gas-phase insertion pathway from SnCl4 + SiCl2 to Sn(SiCl3)Cl3; PBE0-D3(BJ)//ωB97X-D3(BJ) (remark: the same calculation in ωB97M-V missed its lab check on activation energies); activation enthalpy at 298 K relative to the separated reactants on the singlet surface: -21.1 kJ mol⁻¹
the gas-phase reaction Co(MeCp)(chd) + H2 → CoH(chd) + MeCpH, chd: 1,3-cyclohexadiene; ωB97M-V//PBE0-D3(BJ) (remark: not checked against measurements; the products need a change of spin; oxidative addition wasn't searched); H_TS − ΣH(separated reactants) at 298 K, one step: 207.5 kJ mol⁻¹; ΔG‡ (298 K, 1 bar), one step, relative to separated reactants: 243 kJ mol⁻¹; ΔG‡ (500 K, 1 bar), one step, relative to separated reactants: 268 kJ mol⁻¹; ΔG‡ (700 K, 1 bar), one step, relative to separated reactants: 294 kJ mol⁻¹
gas-phase reaction PH2(OiPr) → PH3 + Me2CO; ωB97M(2)//PBE0-D3(BJ) (remark: not checked against measurements); enthalpy of activation at 298 K (one step): 309.6 kJ mol⁻¹
gas-phase reaction Li(NMe2) → LiH + MeN=CH2; r2SCAN-D4//PBE0-D3(BJ) (remark: not checked against measurements; the saddle lies below the separated products); enthalpy of activation at 298 K (one step): 85.2 kJ mol⁻¹
gas-phase reaction Se(OEt)2 → Se(OH)(OEt) + C2H4; PBE0-D3(BJ) (remark: not checked against measurements); enthalpy of activation at 298 K (one step): 234.6 kJ mol⁻¹; entropy of activation at 298 K and 1 bar (one step): 9 J/(mol K)
the gas-phase addition OsO4 + H2 → OsH(O)3(OH); CCSD(T)//ωB97X-D3(BJ) (remark: not checked against measurements; its basis overbinds saddles with such heavy atoms, so the barrier is probably too low); activation enthalpy at 298 K relative to the separated reactants on the singlet surface: 221.9 kJ mol⁻¹
the gas-phase reaction SiMe(NMe2)3 + H2O → Si(NMe2)3(OH) + CH4; ωB97M(2)//PBE0-D3(BJ) (remark: not checked against measurements; the barrier from the reactants' complex may be much higher); H_TS − ΣH(separated reactants) at 298 K, one step: 201.3 kJ mol⁻¹
the gas-phase reaction Si(OiPr)4 → SiH(OiPr)3 + Me2CO; PBE0-D3(BJ) (remark: not checked against measurements); enthalpy of activation at 298 K (one step): 284.3 kJ mol⁻¹; entropy of activation at 298 K and 1 bar (one step): -7 J/(mol K)